DFT results

formula; space group; functional; formation enthalpy [eV/atom]
BiTlGeS4; P2_1/c; r2SCAN+rVV10; -0.5
BHSe; C2/m; r2SCAN+rVV10; -0.1